{"compound": "PtAuSn4", "space_group": "P4/mmm", "method": "r²SCAN", "ΔEf [eV per atom]": -0.22}
{"compound": "HfNbMo2C4", "space_group": "Pmm2, #25", "method": "r2SCAN+SOC", "computed energy band gap [eV]": 0.00}
{"compound": "ordered Hg0.25Mg0.75S0.5Te0.5", "space_group": "Cm, #8", "method": "HSE06", "average volume per atom [Å3/atom]": 28.3}
{"compound": "Na2Ni3", "space_group": "C2/m, #12", "method": "HISS", "net magnetization [μB per atom]": 0.48}
{"compound": "rhombohedral BaBiO3", "space_group": "R-3", "system": "+0.75% biaxial strain in the (11-20) plane", "method": "r²SCAN", "remark": "doubtful: the cells may differ in a second way, such as a distortion that only some of them made, so their differences needn't come from the stated change", "strain component in the direction normal to (11-20) [%]": -1.198}
{"compound": "cubic tin dioxide", "space_group": "Pa-3, #205", "system": "+1% uniaxial strain along [111]", "method": "PET-MAD-S 1.6 (machine-learned potential)", "remark": "without LO-TO splitting", "highest Γ-point phonon frequency [1/cm]": 658, "expt.": "unstrained SnO2 (rutile, P42/mnm): highest zone-centre phonon 776 cm⁻¹ (B2g Raman)"}
{"compound": "CdHfF6", "space_group": "Fm-3m, #225", "method": "HSE06+BSE", "Eb^exc of the direct-exciton ground state [eV]": 2.269, "first bright exciton energy EX [eV]": 6.677, "BSE refractive index at 589 nm": 1.504}
{"compound": "MgTe (magnesium telluride)", "space_group": "F-43m, #216", "system": "-1% biaxial strain in the (111) plane", "method": "r²SCAN", "elastic strain energy [meV atom⁻¹]": 1.314, "average in-plane normal stress (+ tensile, − compressive) [GPa]": -0.678}
{"compound": "Ta4Mo", "space_group": "R-3m", "system": "+2.25% uniaxial strain along [11-20], other dimensions held", "method": "EAM (force field)", "lowest ω_opt(Γ) (< 0 if imaginary) [1/cm]": 110.0}
{"compound": "CoCu5", "space_group": "P4/mmm", "system": "+2.25% uniaxial strain along [001]", "method": "optB88-vdW", "near-Fermi-level density of states (DOS, window half-width ≈ 0.2 eV) [states/eV per atom]": 0.569, "spin polarization near the Fermi level [%]": -47.07, "maximum atom-resolved spin moment [μB]": 1.596}
{"compound": "ordered In0.25Ga0.25Al0.5P", "space_group": "Pmm2, #25", "method": "PBEsol", "lowest ω_opt(Γ) (< 0 if imaginary) [1/cm]": 72.51, "mean κ_lat (T = 300 K) [W/m·K]": 28.48, "direction-averaged lattice contribution to the thermal conductivity at 300 K with every element isotopically pure [W/m·K]": 28.71}
{"compound": "ordered In0.5Ga0.5S0.25Te0.75", "space_group": "P3m1, #156", "method": "rVV10", "average volume per atom [Å3/atom]": 31.9}
{"compound": "Cs2Na2HgAs2", "space_group": "R-3m", "method": "mBEEF", "conduction-band effective mass [mₑ]": 0.33}
{"compound": "BeSe (beryllium selenide)", "space_group": "P4_2/mnm, #136", "method": "BEEF-vdW", "ΔEf [eV per atom]": -0.72}
{"compound": "CaMgAl", "space_group": "P-62m", "method": "PBEsol", "ΔEf [eV per atom]": -0.17}
{"compound": "InGa3SbAs3", "space_group": "Amm2", "method": "PBEsol", "remark": "without LO-TO splitting", "highest Γ-point phonon frequency [1/cm]": 249}